Formula & Space group & Theory & Result \\
\hline
CdCs$_{2}$Se$_{2}$ & Ibam, orthorhombic & HSE06 & calculated smallest direct gap 3.01 eV \\
NiRbO$_{2}$ & Pmmn, orthorhombic & HSE06 & calculated smallest direct gap 2.40 eV \\
Mg$_{2}$SrN$_{2}$ & P-3m1, trigonal & r2SCANh & calculated smallest direct gap 3.06 eV; density 3.83 g/cm^3; E$_{compound}$ − E$_{competing}$ phases -32 meV atom⁻¹ \\
Ba$_{3}$Li$_{4}$As$_{4}$ & Immm, orthorhombic & HSEsol & calculated smallest direct gap 0.58 eV; density 4.76 g/cm^3; E$_{compound}$ − E$_{competing}$ phases -12 meV atom⁻¹ \\